Task: estimate the r2SCAN result for ScNiSn (Pnma, No. 62) (crystal structure from r2SCAN, cell edges b, a, c in order of increasing length).
Answer: product of bulk resistivity and electron mean free path for current along a, with constant mean free path 17.6 ×10⁻¹⁶ Ω m², (ρ₀λ)_b, constant mean free path 13.3 ×10⁻¹⁶ Ω m², c-axis ρ₀λ figure of merit in the constant-mean-free-path approximation 27.0 ×10⁻¹⁶ Ω m² and resistivity scaling figure of merit ρλ (constant-λ approximation, from orientation-averaged σ) 17.7 ×10⁻¹⁶ Ω m²

Task: estimate the r2SCAN+rVV10 result for the etch step (*Ge)3GeH + NH3(g) → (*Ge)2GeH(NH2) + *GeH (NH3 breaking the Ge-Ge back bond) on H-terminated Ge(111) (one H per surface Ge atom) (in-plane cell area of 1.25 nm²) (remark: not checked against measurements).
Answer: energy of adsorption before reaction (negative = favourable) -0.14 eV and energy change on forming the product from the separated reactants 1.20 eV

Q: What does r2SCAN give for interstitial Ru in monoclinic HfO2 (P21/c) (net spin 0 μB at charge 0 and 1 μB at charge -1, in a metastable form at charge 0) (remark: a lower electronic state was found; one charge is never the lowest (negative U); the host also self-traps holes; from an extrapolated curve; such barriers missed their lab check, and real ones can be far lower)?
A: The Marcus hole-capture barrier, q = -1 is 0.73 eV.

Q: What does r2SCAN+rVV10 give for single Na atom on unsupported 1H-phase MoSe2 monolayer with one Mo atom removed (remark: this method missed its lab check)?
A: The binding strength at the deepest site, measured from the isolated atom (positive if bound) is 2.77 eV, the penetration transition-state energy vs. free atom is -1.69 eV, the ΔE at the most stable site vs. bulk Na is -1.64 eV, the formation energy of the pass-through transition state, referenced to bulk Na is -0.56 eV, the energy relative to an adatom on the pristine sheet at its deepest site is -1.58 eV and the energy relative to an adatom on the pristine sheet at the transition state for passing through is -0.51 eV.

Q: What does r2SCAN ΔSCF give for an O atom (neighbours Zn at 1.88 Å (which has 4 O), Zn at 1.90 Å (4 O), In at 2.13 Å (5 O); 3.12 Å from the defect) at an O vacancy holding one H (charge -1; as H on metal; the missing O was bonded to 1 In, 1 Ga and 2 Zn; nearest metals Zn at 2.1 Å, In at 2.3 Å, Zn at 2.3 Å, Ga at 2.5 Å and Ga at 3.4 Å) in amorphous In-Ga-Zn-O (In:Ga:Zn = 1:1:2) (remark: not checked against measurements; a learned potential made the glass; metals trap two of the electrons, and in HSE06 such forms are almost never as stable as charge +1; includes a lasting rearrangement of the glass; without the cell's charged background, about 0.2 eV higher per unit of positive charge)?
A: The O 1s core-level binding energy shift relative to the O average in the defect-free film is -0.91 eV.

Q: What does HSE06 give for wurtzite-type ZnO with beryllium substituted on 16.7% of the cation sites (zero stress, one Zn40Be8O48 special quasirandom structure (SQS)) (remark: not checked against measurements)?
A: The v_L along c at constant D is 6.78 km/s.

Q: What does r2SCAN+rVV10 give for one NO molecule in amorphous silicon oxycarbide with 9% C and no H (modelled as Si42C10O64) (at one cell's lowest site, centred 3.09 Å from the nearest atom of the undisturbed glass, closest contact N to O 2.90 Å, at rest) (remark: the glass is a bond-switching model; the search can miss sites where the gas takes an electron or reacts)?
A: The net Bader charge on the molecule is -0.01 e, the molecular spin moment ratio μ_mol/μ_free is 0.97, the intramolecular bond length is 1.163 angstrom, the largest shift in position of a host atom is 0.02 angstrom and the strain energy of the glass network is 0.00 eV.

Task: estimate the r2SCAN-D4//ωB97X-D3(BJ) result for the product complex of the gas-phase protolysis Ti(N(CH3)2)3Cp + HCl → Ti(N(CH3)2)2CpCl + HN(CH3)2 (S = 0) (remark: not checked against measurements).
Answer: enthalpy relative to the separated reactants at 298 K -92.4 kJ mol⁻¹

Task: estimate the r2SCAN result for a Ga atom (bonded to 4 O; 3.05 Å from the defect) at interstitial H (charge -1; as a hydroxyl; nearest metals Ga at 2.4 Å, In at 2.5 Å, Ga at 3.0 Å, In at 3.3 Å and Ga at 3.3 Å) in amorphous In-Ga-Zn-O (In:Ga:Zn = 1:2:1) (remark: such values missed their lab check; a learned potential made the glass; metals trap two of the electrons, and in HSE06 such forms are almost never as stable as charge +1; includes a lasting rearrangement of the glass).
Answer: ⁷¹Ga NMR quadrupolar coupling parameter C_Q -5.0 MHz and electric-field-gradient (EFG) asymmetry η 0.82

Task: estimate the RPBE//rev-vdW-DF2 result for the elementary step HCO* + * → CH* + O* on Al3Ta(110) with Al termination.
Answer: energy barrier for the surface reaction from the adsorbed initial state 0.10 eV

Task: estimate the r2SCAN result for the H-H pair (H_{i}–H_{i}) in tungstenite (tungsten disulfide) (P63/mmc, No. 194) (2H polytype, at the measured lattice, charge 0, atom: S with 3 W at 2.38 to 2.40 Å, 2.1 Å from the defect).
Answer: ground-state Bader charge of S -0.68 e and Δq_Bader(S) relative to the pristine bulk 0.00 e

Task: estimate the r2SCAN+rVV10 result for the reaction H* + H* → H2(g) (recombinative desorption) at the two atoms of one dimer (Si-H and Si-H) on H-covered Si0.75Ge0.25(001)-2×1 (surface supercell of 2.41 nm²) (remark: not checked against measurements; one random arrangement of the alloy).
Answer: energy of reaction to the separated products 2.18 eV, ΔE_r to the adsorbed product state, prior to desorption 2.14 eV and energy required to desorb the gaseous product 0.04 eV

Task: estimate the HSE06 on r2SCAN geometries result for an O atom (bonded to 1 Ga and 2 Zn; 3.09 Å from the defect) at an O vacancy (charge +2; the missing O was bonded to 1 Ga and 2 Zn; nearest metals Zn at 2.3 Å, Zn at 2.6 Å, Zn at 2.7 Å, Zn at 2.7 Å and Ga at 3.1 Å) in amorphous Ga-Zn oxide (Ga:Zn = 1:5) (remark: such values missed their lab check; a learned potential made the glass; includes a lasting rearrangement of the glass; the sign means little, as η is near 1).
Answer: oxygen-17 quadrupolar coupling C_Q -3.80 MHz

Q: What does r2SCAN-D4//ωB97X-D3(BJ) give for the gas-phase dissociative ionization e⁻ + MoCl3(NMe2) → MoCl2(NMe2) + Cl⁺ + 2 e⁻ (remark: not checked against measurements)?
A: The reaction threshold energy from thermochemistry at 0 K is 16.65 eV.

Q: What does r2SCAN-D4//ωB97X-D3(BJ) give for electron ionization of gaseous Co(CO)2(NO)(OH2) with neutral loss of Co(CO)2(NO) to leave H2O⁺ and 2 free electrons (remark: not checked against measurements)?
A: The reaction threshold energy from thermochemistry at 0 K is 12.96 eV.

Q: What does ωB97M-V/SMD//B3LYP-D4 give for the first transition state in the aqueous cleavage of the Si-O bond of Si(OH)2-O in the ring Si(OH)2O(SiH2O)3 (a cluster model of SiO2) by HF2⁻ (3 further explicit waters, etchant at 1 mol/L, associative path; at this point: Si-F forms)?
A: The Wiberg bond index of the Si–O bond to the leaving group is 0.70, the partial charge on the central Si from IAO population analysis is 1.91 e, the IAO atomic charge on the departing O atom is -1.01 e and the forming-bond Si–F Wiberg index is 0.19.

Task: estimate the RPBE on r2SCAN geometries result for the recoil ejection of Cl from the surface of initially bare Ru(0001), then modified (added Cl: 11.9 per nm²) (kick along the outward normal to the Cl atom, which has 1 Cl-Ru bond to the surface and is outermost, 0.76 nm² cell at 0 K) (remark: the same calculation in r2SCAN missed its lab check on differences between elements' cohesive energies).
Answer: single-point removal energy of neutral Cl with no geometry optimization 2.27 eV

Task: estimate the r2SCAN result for off-center O on Si's site in CoSi2 (Fm-3m).
Answer: relaxation volume in a 192-site supercell 3.2 Å^3, minimum interatomic distance between the defect atom and Si 1.65 angstrom, O defect-atom offset from the site center, Δr 1.12 angstrom and net atomic charge of the O defect atom from Bader analysis -1.43 e

Task: estimate the G₀W₀@r2SCAN + r2SCAN relaxation energies result for a substitutional P impurity at the O site (P_{O}) in sinoite (disilicon dinitride oxide) (remark: an unsure finite-size correction; the host's gap may be too narrow; not converged with the cell's size; not checked against measurements).
Answer: (2+/+) double donor level above the valence band 0.65 eV

Task: estimate the r2SCAN-D4//ωB97X-D3(BJ) result for the C2H5⁺ + I + 2e⁻ channel in electron ionization of gaseous C2H5I (parent molecule: iodoethane).
Answer: reaction threshold energy from thermochemistry at 0 K 10.47 eV

Q: What does LAK on r2SCAN geometries give for a hydroxyl's H at interstitial H (charge -1; with two electrons trapped on metals) in amorphous InGaZnO4 of low density (5.24 g/cm³) (remark: such values missed their lab check, which had only other elements; a learned potential made the glass; some sites may ionize in a larger cell; some sites aren't minima in HSE06; most sites include a lasting rearrangement of the glass; most sites are probably less stable than at charge +1)?
A: The avg. absolute ²H QCC (C_Q, 32 sites) is 0.263 MHz, the smallest ²H NMR quadrupolar coupling magnitude C_Q in a set of 32 sites is 0.165 MHz, the max. absolute ²H QCC (C_Q, 32 sites) is 0.318 MHz, the standard deviation (1σ) of the magnitude of the ²H quadrupolar coupling constant C_Q over 32 sites is 0.042 MHz, the magnitude of the ²H NQCC C_Q, 3-site average for O–H groups bound through O to 1 Ga and 1 Zn is 0.269 MHz and the magnitude of the ²H NQCC C_Q, 6-site average for O–H groups bound through O to 2 In and 1 Zn is 0.290 MHz.

Task: estimate the HSE06 result for oxygen vacancy (V_O) in the vicinity of the Si2N2O/Si(001) interface (interface 2, depth 2.8 Å into a-Si2N2O, 2 silicon neighbors) (remark: one site in one model).
Answer: net spin polarization N↑ − N↓ in charge state +2 0.00 μB and minimum silicon–silicon separation across the vacancy in the +2 charge state 5.17 angstrom

Task: estimate the BEEF-vdW + harmonic transition-state theory on rescaled rev-vdW-DF2 geometries and vibrations result for outward diffusion of H at the W(110) surface (1.8 H atoms/nm², from its most stable site 2.15 to 4.3 Å deep to that up to 2.15 Å deep, no tunneling).
Answer: lg(k/s⁻¹) at 200 °C 8.9, lg(k/s⁻¹) at 300 °C 9.7 and lg(k/s⁻¹) at 400 °C 10.2

Q: What does a collision-limit estimate on ωB97M-V//PBE0-D3(BJ) give for the gas-phase reaction Ga(EtCp)3 → Ga(EtCp)2 + EtCp (remark: not checked against measurements)?
A: The upper-limit estimate of log10(k_∞ / s⁻¹) at T = 200 °C is -6.4, the upper-limit estimate of log10(k_∞ / s⁻¹) at T = 300 °C is -1.4 and the upper-limit estimate of log10(k_∞ / s⁻¹) at T = 400 °C is 2.0.

Q: What does scalar-relativistic r2SCAN give for an isolated pair of neutral Cs and Tl atoms (lowest electronic state found, spin-unrestricted)?
A: The N_α − N_β at R = 1 Å is 2, the N_α − N_β at R = 1.1 Å is 2, the N_α − N_β at R = 1.2 Å is 2, the N_α − N_β at R = 1.3 Å is 2, the N_α − N_β at R = 1.4 Å is 2 and the N_α − N_β at R = 1.5 Å is 2.

Task: estimate the RPBE//rev-vdW-DF2 result for CH3O adsorbed on F-precovered Ir(111) with 13.6 F atoms per nm² (A = 1.03 nm²) (remark: the same calculation in rev-vdW-DF2 missed its lab check on clean surfaces).
Answer: energy of formation from CH4(g), H2O(g) and H2(g) 1.87 eV and weakening of adsorption relative to the clean surface (positive if weaker) -0.11 eV

Task: estimate the r2SCAN+rVV10 result for the reaction CH3* + H* → CH4(g) (recombinative desorption) at two bonded surface atoms (Ga-CH3 and As-H) on otherwise clean In0.5Ga0.5As(110) (1.46 nm² cell) (remark: not checked against measurements; one random arrangement of the alloy).
Answer: energy of reaction to the separated products -0.22 eV, ΔE_r to the adsorbed product state, prior to desorption -0.39 eV and energy required to desorb the gaseous product 0.17 eV

Q: What does transition-state theory on ωB97M-V//r2SCAN+rVV10 give for the reaction O-H* + Hf(NMe2)4 → O-Hf(NMe2)3* + HNMe2 (Hf(NMe2)4 = tetrakis(dimethylamido)hafnium) at a full inhibitor layer of acetylacetone (enol) (bound by Hacac + OH* → C5H7O2* + H2O; 3.1 per nm²), less one molecule per cell, on amorphous Ta2O5 with 4.7×10¹⁴ OH/cm² (1.27 nm² periodic slab, gas held at 10 Pa) (remark: not checked against measurements; one patch of a glass that a learned potential made; other bonds change too; the slab has a lower form; with estimated vibrations)?
A: The log10(net TOF / s⁻¹) at 150 °C, without competing reactions is 4.1, the log10(net TOF / s⁻¹) at 250 °C, without competing reactions is 4.1 and the log10(net TOF / s⁻¹) at 350 °C, without competing reactions is 4.0.

Task: estimate the r2SCAN+rVV10 result for initially bare MgO(100), after replacing 5.7 O per nm² by 2 Br each (1.41 nm² cell) (remark: a rebuilt layer, which a real surface needn't reach; from a provisional projection).
Answer: average ICOHP of the Br-Mg bonds for added Br coordinated to 2 Mg -1.38 eV and ICOBI_avg (Br–Mg) for added Br with 2 Br–Mg bonds 0.21

Task: estimate the r2SCAN+rVV10 result for the reaction [C4H10O3P]* + HfCl4 → Cl* + [C4H10O3P]HfCl3* at a full inhibitor layer of butylphosphonic acid (bound by BuPO3H2 → PC4H10O3* + ½ H2; 5.4 per nm²) on bare Cu(111) (1.48 nm² cell) (remark: not checked against measurements; includes a rearrangement of the surface).
Answer: final-state energy with products adsorbed, relative to reactants at infinite separation -0.11 eV

Q: What does HSE06 give for a substitutional Cl impurity at the As site (Cl_{As}) in gallium arsenide (lowest-energy configuration for each charge state)?
A: The ΔE^f (q = +2, E_F = E_v, hydrostatic, ΔV/V_0 = -1.5%) is 86 meV, the ΔE^f (q = +2, E_F = E_v, hydrostatic, ΔV/V_0 = +1.5%) is -86 meV, the change in defect formation energy at -2% biaxial strain in the (001) plane, most favorable orientation, charge state +2, Fermi level at the VBM is 276 meV, the change in defect formation energy at +2% biaxial strain in the (001) plane, most favorable orientation, charge state +2, Fermi level at the VBM is 129 meV, the E_form(ε = -1%) − E_form(ε = 0), uniaxial σ ∥ [110], q = +2, E_F = E_V, lowest-energy orientation is 147 meV and the E_form(ε = +1%) − E_form(ε = 0), uniaxial σ ∥ [110], q = +2, E_F = E_V, lowest-energy orientation is 32 meV.

Q: What does ωB97X-D3(BJ) give for gaseous In(Me-amd) (name: (N,N'-dimethylacetamidinato)indium)?
A: The net atomic charge of indium in the Hirshfeld scheme is 0.26 e and the Hirshfeld charge on the N,N'-dimethylacetamidinato ligand is -0.26 e.